* orthorhombic Mn5Ge2 [Ibam, no. 72], at 300 K: DFT-r2SCAN phonon frequency at which cumulative κ_lat reaches 50% of the total 68 1/cm, phonon frequency at which cumulative κ_lat reaches 90% of the total 183 1/cm
* monoclinic barium hexaselenohypodiphosphate [P2_1/c, no. 14], at 600 K: r²SCAN+rVV10 phonon frequency at which cumulative κ_lat reaches 50% of the total 23 1/cm, phonon frequency at which cumulative κ_lat reaches 90% of the total 66 1/cm
* monoclinic SiTeS [P2_1/c, no. 14], at 600 K: r²SCAN+rVV10 phonon frequency at which cumulative κ_lat reaches 50% of the total 29 1/cm, phonon frequency at which cumulative κ_lat reaches 90% of the total 346 1/cm
* tetragonal Cu2BiNaF8 [I422, no. 97], at 300 K: DFT-r2SCAN phonon frequency at which cumulative κ_lat reaches 50% of the total 44 1/cm, phonon frequency at which cumulative κ_lat reaches 90% of the total 195 1/cm